Simulation summary

| Compound | Space group | System | Functional | Remark | A_iso(¹²¹Sb) [MHz] | Axial hyperfine parameter b of ¹²¹Sb (A∥ = A_iso + 2b) [MHz] |
|---|---|---|---|---|---|---|
| diamond cubic Si | #227 | Sb-C pair (Sb(Si)–C(i)), charge +2, spin 1/2, about Cs symmetry, nucleus: Sb with 4 Si at 2.57 to 2.68 Å, part of the defect, 3.86 Å from the atom with the most spin | PBEsol on HSE06 geometries | another electronic state than HSE06's; the isotropic part lacks core polarization; in a test radical the isotropic part was over 25% off the all-electron value | -10.7 | -0.42 |
| β-Si3N4 | P63/m | Sb on Si's site, charge 0, spin 1/2, about Cs symmetry, nucleus: Sb with 4 N at 1.99 to 2.03 Å, part of the defect and with the most spin | PBEsol on HSE06 geometries | this charge is never the stable one; the isotropic part lacks core polarization; in a test radical the isotropic part was over 25% off the all-electron value | 9802 | 91.9 |